Calculated properties

[r2SCAN+rVV10] amorphous Ta2O5 bearing 4.7 OH groups per square nanometer, surface O atom (bonded to 2 Ta, and to Hf of the adsorbate; 1.9 Å below the adsorbate-free surface's top heavy atom) beside the adsorbed product of the step O-H* + O-Hf(NMe2)3* → (O)2Hf(NMe2)2* + HNMe2 (earlier: Hf(NMe2)4 binds at O-H and loses NMe2 as HNMe2), adsorption density 0.79 nm⁻² (remark: one small patch, and a learned potential made the glass; the surface is metastable, as it has a lower form; the product may have lower forms): min. O-Ta bond distance = 1.97 angstrom, longest O–Ta bond = 2.11 angstrom, length of the O-Hf bond to the adsorbed species = 2.15 angstrom